Calculated properties

When Ba24Sr11LuO36 [Pmmm] is calculated with r2SCAN0, the calculated band gap is 0.00 eV. When tetragonal Ba16YAg8Sc7O32 [I4/mmm] is calculated with r²SCAN, the calculated band gap is 2.31 eV. When wurtsalt ZnZrN2 is calculated with HSE06, the calculated band gap is 3.21 eV. When orthorhombic BiMoO4 [Pna2_1] is calculated with r²SCAN, the calculated band gap is 0.00 eV. We ran GW (G₀W₀@HSE06) on monoclinic Hg2CdSe3 [Cc] (start: HSE06) and found that its calculated band gap is 0.47 eV. When cubic Ca24Hf3RuO32 [Pm-3m] is calculated with r²SCAN, the calculated band gap is 0.75 eV. We ran DD-r2SCANH with spin-orbit coupling on tetragonal CuGa3P2Se2 [P-4m2] and found that its calculated band gap is 1.48 eV. We ran HSE06 on trigonal Mg2In2S5 [P-3m1] and found that its calculated band gap is 2.07 eV.